Computed values

r²SCAN molecular dynamics run on GaN(0001), with NH2 on three in four of the top Ga atoms and NH3 on the rest, recoil ejection of NH3 from the surface, kick along the outward normal to the group NH3 as a whole, which has 1 N-Ga bond to the surface and whose N lies 0.55 Å below the highest atom, 1.05 nm² cell at 0 K, one trajectory after a recoil of 2.521 eV (remark: may be off, as the trajectory didn't conserve energy well) finished: NH3 height at 10.3 fs relative to its initial position = 0.52 Å, NH3 height at 23.8 fs relative to its initial position = 1.04 Å, NH3 height at 40.3 fs relative to its initial position = 1.54 Å, NH3 height at 59.8 fs relative to its initial position = 2.02 Å, NH3 height at 82.3 fs relative to its initial position = 2.51 Å, NH3 height at 107.8 fs relative to its initial position = 3.01 Å